Calculated properties

At the CCSD(T)//ωB97X-D3(BJ) level, the gas-phase conversion of Si(NH2)(OCH3)3 to Si(NH2)2(OCH3)2 via protonolysis by NH3 with release of CH3OH (remark: the same calculation in ωB97M-V missed its lab check on activation energies) shows an activation enthalpy at 298 K (from separated reactants, singlet path) of 110.3 kJ/mol.
At the ωB97M-V//ωB97X-D3(BJ) level, the gas-phase abstraction Nb(CH3)3Cl2 + O → Nb(CH2)(CH3)2Cl2 + OH (remark: this method missed its lab check on activation energies) shows an activation enthalpy at 298 K (from separated reactants, triplet path) of 14.0 kJ/mol.
According to ωB97M-V//ωB97X-D3(BJ), the gas-phase ligand exchange MoHCp(CO)3 + SiH2Cl2 → MoCpCl(CO)3 + SiH3Cl (remark: not checked against measurements; part of the path wasn't followed, so the barrier may be higher) has an activation enthalpy at 298 K (from separated reactants, singlet path) of 149.6 kJ/mol.
According to CCSD(T)//ωB97X-D3(BJ), the gas-phase abstraction Zn(C2H5)2 + CH3 → Zn(C2H4)(C2H5) + CH4 (remark: the same calculation in ωB97M-V missed its lab check on activation energies; its basis overbinds saddles with such heavy atoms, so the barrier is probably too low) has an activation enthalpy at 298 K (from separated reactants, doublet path) of 44.9 kJ/mol.
At the ωB97M-V//ωB97X-D3(BJ) level, the abstraction reaction SiCl(CH3)3 + NH2 → SiCl(CH2)(CH3)2 + NH3 in the gas phase (remark: this method missed its lab check on activation energies) shows an activation enthalpy at 298 K (from separated reactants, doublet path) of 33.3 kJ/mol.
At the r²SCAN-D4//ωB97X-D3(BJ) level, the protolytic ligand substitution of AlH(CH3)2(g) with CH3C(O)OH(g) that produces Al(CH3C(O)O)(CH3)2(g) and releases H2(g) (remark: the same calculation in ωB97M-V missed its lab check on activation energies) shows an activation enthalpy at 298 K (from separated reactants, singlet path) of -136.2 kJ/mol.
At the ωB97M-V//ωB97X-D3(BJ) level, the gas-phase protolysis WH2Cp2 + CH3SH → WH2(CH3S)Cp + CpH (remark: this method missed its lab check on activation energies; the saddle lies below the separated products; part of the path wasn't followed, so the barrier may be higher) shows an activation enthalpy at 298 K (from separated reactants, singlet path) of 147.2 kJ/mol.
According to PW6B95-D3(BJ)//ωB97X-D3(BJ), the gas-phase ligand exchange Cu(P(CH3)3)(acac) + SiH3N(CH3)2 → Cu(N(CH3)2)(P(CH3)3) + SiH3OC(CH3)(CHC(CH3)(O)) (acac: acetylacetonate) (remark: not checked against measurements; the saddle lies below the separated products) has an activation enthalpy at 298 K (from separated reactants, singlet path) of 24.1 kJ/mol.
At the r²SCAN-D4//ωB97X-D3(BJ) level, the gas-phase abstraction Ru(MeCp)2 + NH2 → Ru(cyclo[C(CH2)CHCHCHCH])(MeCp) + NH3 (remark: the same calculation in ωB97M-V missed its lab check on activation energies) shows an activation enthalpy at 298 K (from separated reactants, doublet path) of 3.8 kJ/mol.
According to PW6B95-D3(BJ)//ωB97X-D3(BJ), the gas-phase conversion of SiH3N(CH3)2 to SiH3OCH2CH3 via protonolysis by CH3CH2OH with release of HN(CH3)2 (remark: the same calculation in ωB97M-V missed its lab check on activation energies) has an activation enthalpy at 298 K (from separated reactants, singlet path) of 54.9 kJ/mol.
According to r²SCAN-D4//ωB97X-D3(BJ), the protolytic ligand substitution of VCl4(g) with (CH3)2NNH2(g) that produces V(CH3N(CH3)NH)Cl3(g) and releases HCl(g) (remark: the same calculation in ωB97M-V missed its lab check on activation energies) has an activation enthalpy at 298 K (from separated reactants, doublet path) of -30.3 kJ/mol.
At the PW6B95-D3(BJ)//ωB97X-D3(BJ) level, the gas-phase addition RuOF4 + N2H4 → Ru(NH2NH)(OH)F4 (remark: not checked against measurements) shows an activation enthalpy at 298 K (from separated reactants, triplet path) of -13.4 kJ/mol.
At the ωB97M-V//ωB97X-D3(BJ) (ωB97X-V for some structures) level, the bimolecular gas-phase exchange WH3(O)F + SiH4 → WH4(O) + SiH3F (remark: not checked against measurements; the saddle lies below the separated products) shows an activation enthalpy at 298 K (from separated reactants, singlet path) of 50.8 kJ/mol.
At the PBE0-D3(BJ)//ωB97X-D3(BJ) level, the gas-phase oxidative addition of NH3 to Ru(CH2CHCH2)2 to form RuH(CH2CHCH2)2(NH2) (remark: the same calculation in ωB97M-V missed its lab check on activation energies) shows an activation enthalpy at 298 K (from separated reactants, singlet path) of 10.9 kJ/mol.
According to PW6B95-D3(BJ)//ωB97X-D3(BJ), the gas-phase abstraction Ru(MeCp)2 + CH3 → Ru(cyclo[C(CH2)CHCHCHCH])(MeCp) + CH4 (remark: the same calculation in ωB97M-V missed its lab check on activation energies) has an activation enthalpy at 298 K (from separated reactants, doublet path) of 31.0 kJ/mol.
According to PBE0-D3(BJ)//ωB97X-D3(BJ), the gas-phase conversion of ZrCl4 to Zr(CH3S)Cl3 via protonolysis by CH3SH with release of HCl (remark: the same calculation in ωB97M-V missed its lab check on activation energies; the saddle lies below the separated products) has an activation enthalpy at 298 K (from separated reactants, singlet path) of 44.7 kJ/mol.
At the r²SCAN-D4//ωB97X-D3(BJ) level, the gas-phase abstraction RhCl(CO)2 + GeH3 → Rh(CO)2 + GeH3Cl (remark: the same calculation in ωB97M-V missed its lab check on activation energies; the saddle lies below the separated products) shows an activation enthalpy at 298 K (from separated reactants, doublet path) of -85.0 kJ/mol.
At the ωB97M-V//ωB97X-D3(BJ) level, the gas-phase conversion of GeCl3F to GeCl2F2 via protonolysis by HF with release of HCl (remark: this method missed its lab check on activation energies) shows an activation enthalpy at 298 K (from separated reactants, singlet path) of 95.4 kJ/mol.
According to ωB97M-V//ωB97X-D3(BJ) (ωB97X-V for some structures), the gas-phase conversion of RuOF4 to RuO(HCOO)F3 via protonolysis by HCOOH with release of HF (remark: this method missed its lab check on activation energies; the saddle lies below the separated products) has an activation enthalpy at 298 K (from separated reactants, singlet path) of -21.9 kJ/mol.
According to r²SCAN-D4//ωB97X-D3(BJ), the gas-phase conversion of Mo(OH)2Cl2 to Mo(OH)3Cl via protonolysis by H2O with release of HCl (remark: the same calculation in ωB97M-V missed its lab check on activation energies; the saddle lies below the separated products) has an activation enthalpy at 298 K (from separated reactants, triplet path) of -20.2 kJ/mol.
At the r²SCAN-D4//ωB97X-D3(BJ) level, the gas-phase conversion of Ta(CH3O)3(NH2)2 to Ta(CH3O)2(NH2)3 via protonolysis by NH3 with release of CH3OH (remark: the same calculation in ωB97M-V missed its lab check on activation energies; the saddle lies below the separated products) shows an activation enthalpy at 298 K (from separated reactants, singlet path) of 29.0 kJ/mol.
At the r²SCAN-D4//ωB97X-D3(BJ) level, the gas-phase abstraction Hf(CH3O)4 + F → Hf(CH3O)3(HCHO) + HF (remark: the same calculation in ωB97M-V missed its lab check on activation energies; the saddle lies below the separated products) shows an activation enthalpy at 298 K (from separated reactants, doublet path) of -214.6 kJ/mol.
According to PW6B95-D3(BJ)//ωB97X-D3(BJ), the gas-phase addition WO2Cl2 + SiCl(CH3)3 → WO(Si(CH3)3(O))Cl3 (remark: not checked against measurements) has an activation enthalpy at 298 K (from separated reactants, singlet path) of 54.5 kJ/mol.
According to PW6B95-D3(BJ)//ωB97X-D3(BJ), the homogeneous gas-phase reaction of the Sn(N(CH3)2)4 precursor with Si2H6 (silylated product Sn(N(CH3)2)3(SiH3), byproduct SiH3N(CH3)2) (remark: not checked against measurements) has an activation enthalpy at 298 K (from separated reactants, singlet path) of 61.2 kJ/mol.
At the PW6B95-D3(BJ)//ωB97X-D3(BJ) level, the gas-phase conversion of WO2ClF to WO2F2 via protonolysis by HF with release of HCl (remark: the same calculation in ωB97M-V missed its lab check on activation energies) shows an activation enthalpy at 298 K (from separated reactants, singlet path) of 32.2 kJ/mol.
According to ωB97M-V//ωB97X-D3(BJ), the gas-phase protolysis Rh(EtCp)(cod) + HCOOH → Rh(HCOO)(cod) + EtCpH (EtCpH: 1-ethylcyclopentadiene, cod: 1,5-cyclooctadiene) (remark: this method missed its lab check on activation energies; part of the path wasn't followed, so the barrier may be higher) has an activation enthalpy at 298 K (from separated reactants, singlet path) of 104.6 kJ/mol.
According to r²SCAN-D4//ωB97X-D3(BJ), the bimolecular gas-phase exchange PtH(CH3)(CO)2 + BH3 → PtH2(CO)2 + BH2CH3 (remark: not checked against measurements) has an activation enthalpy at 298 K (from separated reactants, singlet path) of -8.6 kJ/mol.
According to CCSD(T)//ωB97X-D3(BJ), the gas-phase oxygen transfer RuCl2(CO)2 + N2O → RuOCl2(CO)2 + N2 (remark: the same calculation in ωB97M-V missed its lab check on activation energies; a far lower saddle may exist; its basis overbinds saddles with such heavy atoms, so the barrier is probably too low) has an activation enthalpy at 298 K (from separated reactants, singlet path) of 58.9 kJ/mol.
At the PW6B95-D3(BJ)//ωB97X-D3(BJ) level, the abstraction reaction NbF5 + GeH3 → NbF4 + GeH3F in the gas phase (remark: the same calculation in ωB97M-V missed its lab check on activation energies) shows an activation enthalpy at 298 K (from separated reactants, doublet path) of 1.6 kJ/mol.
At the CCSD(T)//ωB97X-D3(BJ) level, the gas-phase protolysis WBr3F2 + HF → WBr2F3 + HBr (remark: the same calculation in ωB97M-V missed its lab check on activation energies; the saddle lies below the separated products; strong spin-orbit coupling is left out; its basis overbinds saddles with such heavy atoms, so the barrier is probably too low) shows an activation enthalpy at 298 K (from separated reactants, doublet path) of -14.0 kJ/mol.
At the r²SCAN-D4//ωB97X-D3(BJ) level, the gas-phase protolysis BCl(CH3)2 + HCl → BCl2CH3 + CH4 (remark: the same calculation in ωB97M-V missed its lab check on activation energies) shows an activation enthalpy at 298 K (from separated reactants, singlet path) of 83.6 kJ/mol.
At the PBE0-D3(BJ)//ωB97X-D3(BJ) level, the gas-phase silylation Sc(acac)3 + SiH4 → Sc(SiH3)(acac)2 + Hacac (Hacac: acetylacetone (enol), acac: acetylacetonate) (remark: not checked against measurements; the saddle lies below the separated products) shows an activation enthalpy at 298 K (from separated reactants, singlet path) of 194.9 kJ/mol.